- Ti2AlC in P63/mmc, He trapped at a vacancy of Al: r2SCAN+rVV10 on rescaled r2SCAN geometries (remark: not checked against measurements) log₁₀ cv for 50% He trapping at 100 °C (cv in vacancies per host atom) -25.7, log₁₀ cv for 50% He trapping at 400 °C (cv in vacancies per host atom) -14.6, log₁₀ cv for 50% He trapping at 800 °C (cv in vacancies per host atom) -9.5
- loss of H⁺ and H2O from [Zn(C3H4N2)2(H2O)4]²⁺ to give [Zn(C3H4N2)2(OH)(H2O)2]⁺ in aqueous solution, ligand, in any protonation state: pyrazole: ωB97M-V/SMD//B3LYP-D4 with no outer waters and a literature proton hydration energy (remark: this method missed its lab check; the method's mean absolute error on like measurements is 4.1 log units) −log₁₀ Ka (T = 25 °C) 6.7, ΔrG⦵(25 °C) 38.0 kJ/mol
- SiH2I2* → SiH2I* + I* on Ni/Si-terminated NiSi(111) with 1.9 Me-amd per nm², 1.54 nm² cell, Me-amd: N,N'-dimethylacetamidinate: optB88-vdW//rev-vdW-DF2 (remark: the same calculation in rev-vdW-DF2 missed its lab check on clean surfaces' barriers; the layer rearranges into a higher form than its reference, and a lower one may exist; the saddle has no imaginary mode on a rigid slab; the search may have missed a lower arrangement of the layer; the barrier may be too low, as DFT didn't follow the whole path) reverse barrier height, Eb,rev, from products at infinite separation on the surface 1.29 eV
- interstitial H near the interface of HfO2 on Ga-terminated GaAs(001), 0.7 Å into the amorphous HfO2 from interface 2, the lower cation-terminated (001) face of GaAs against HfO2, bonded to 1 O at charge +1, bonded to 1 O at charge -1, Fermi level at the VBM of GaAs, against H2 molecules: HSE06 hybrid DFT (remark: one site in one model; the H stays a proton, with its electrons on the stack's own atoms; not checked against measurements) ΔHf (q = 0) 0.46 eV, ΔHf (q = -1) 1.55 eV
- A-type La2O3, Ni on the La site (Ni(La)), total spin moment of 6 μB in the +3 charge state and 5 μB in the +2 charge state: r2SCAN meta-GGA (remark: the same atoms are lower as another defect; the spin is unsure; one charge would lose its carrier to a band; the host itself traps this carrier about as well; this method missed its lab check) ε(3+/2+) − Ev -0.10 eV, Ec − ε(3+/2+) 4.32 eV
- monoclinic HfO2, pair made of Zr on the Hf site and W on the Hf site (Zr(Hf)–W(Hf)), 0 charge state, S = 1, near-C1 symmetry: HSE06 hybrid DFT sum of Hf atomic spin populations 0.05 electrons, sum of O atomic spin populations 0.42 electrons, sum of W atomic spin populations 1.52 electrons, sum of Zr atomic spin populations 0.01 electrons
- amorphous Si3N4 with one added Nb atom, defect charge +4, EF at mid-gap, mean over cells (lowest-energy site in each): r2SCAN+rVV10 on r2SCAN geometries (remark: not checked against measurements; a learned potential made the glass; the guest binds to a flaw of the glass in some cells) solution energy referenced to bulk Nb 4.87 eV, solution energy (atomic Nb reference) -1.90 eV
- non-crystalline SiO2 with Si-CH3 groups at 4.1 per nm², one impact of a neutral 25 eV Xe atom, normal incidence, aimed 0.1 Å from the highest Si atom, on a line passing 1.28 Å from H 1.7 Å above the top and 1.40 Å from C 0.8 Å above the top, slab at 0 K: r2SCAN+rVV10 on r2SCAN geometries (remark: not checked against measurements; one trajectory, not a mean; a learned potential made the glass; too near zero to tell its sign) post-impact energy of the relaxed slab and all species leaving it, kinetic energy excluded, with respect to the original slab and the isolated projectile -0.04 eV
- wurtzite AlN in P63mc, C on N's site next to Mg on Al's site, charge -1, spin 1/2, about C3v symmetry, nucleus: Al with 4 N at 1.90 to 1.93 Å, 2.82 Å from the atom with the most spin: HSE06 hybrid DFT ²⁷Al CQ 4.02 MHz, ηQ 0.00, spin-up minus spin-down electron count in the atom's Voronoi cell 0.005 electrons, integrated p spin density inside the atomic PAW sphere -0.002 electrons, d-projected spin magnetization within the atom's PAW sphere 0.001 electrons
- Ga3AlP4 in P-43m, No. 215, Pd on the Ga site (Pd(Ga)), alloy with an ordered atomic arrangement: r2SCAN with HSE06 band edges (remark: less sure for a partly filled d or f shell; a charge may not be stable) ε(2−/3−) − Ev 2.17 eV, Ec − ε(2−/3−) 0.12 eV
- AlP:Si (F-43m, N_Si = 7.6×10²⁰ cm⁻³, 3.12% of Al sites), periodically repeated neutral dopants, lattice constants fixed at the undoped r2SCAN values, no SOC: HSE06 on r2SCAN geometries (remark: not checked against measurements) EF − EC (rigid-band approximation, undoped host at the same electron concentration) 0.363 eV, N(EF) of the undoped host with rigid bands filled to the same electron concentration 3.6e+21 per eV per cm³
- surface reaction CH3CH(CH3)OH(ads) → CH3CH(CH2)OH(ads) + H(ads) on Cp-covered Ru(0001) (1.9 Cp nm⁻²), A = 1.59 nm²: r2SCAN+rVV10//rev-vdW-DF2 (remark: the same calculation in rev-vdW-DF2 missed its lab check on clean surfaces' barriers; any barrier to entering the layer is left out) transition-state energy relative to the gas-phase reactant -0.22 eV
- amorphous indium gallium zinc oxide with an atomic ratio of In:Ga:Zn = 5:1:3, O atom (bonded to 2 In and 1 Zn; 1.72 Å from the defect) at interstitial H (charge +1; as a hydroxyl; nearest metals Zn at 2.3 Å, Zn at 2.4 Å, Zn at 2.6 Å, In at 2.8 Å and Zn at 3.0 Å): r2SCAN meta-GGA (remark: such values missed their lab check; a learned potential made the glass) ¹⁷O QCC (C_Q) 3.20 MHz, asymmetry parameter η of the electric field gradient tensor 0.58
- rhombohedral LaAlO3 in R-3c, No. 167, pair made of Si on the Al site and Mg on the Al site (Si(Al)–Mg(Al)), charge 0, atom: Si with 6 O at 1.75 to 1.83 Å, part of the defect: r2SCAN meta-GGA ground-state q_Bader(Si) 3.22 e
- indium substituting for hafnium near the interface of amorphous HfO2 on amorphous InGaZnO4, d = 5.7 Å from interface 1 (a-HfO2 side), 7-coordinated by O, EF = EV of a-InGaZnO4, reservoirs tetragonal In and hcp Hf: HSE06 hybrid DFT (remark: one site in one model; a hybrid's energy for a metal is a doubtful reference; not checked against measurements) ΔHf (q = 0) 7.82 eV, ΔHf (q = -1) 8.95 eV
- amorphous In-Ga oxide (In:Ga = 3:1), O atom (neighbours In at 2.10 Å (which has 4 O), In at 2.17 Å (4 O), In at 2.18 Å (6 O), In at 2.25 Å (7 O); 2.7 Å from the defect) at an O vacancy (charge 0; the missing O was bonded to 4 In; nearest metals In at 1.7 Å, In at 2.2 Å, In at 2.4 Å, In at 2.8 Å and In at 3.3 Å): r2SCAN ΔSCF (remark: not checked against measurements; a learned potential made the glass; it may ionize in a larger cell) ΔBE(O 1s) relative to the O mean in the defect-free film 0.19 eV